Computed values

WTlSbO6 (Ima2) was studied in G0W0 with spin-orbit coupling, where its calculated energy gap equals 4.8 eV.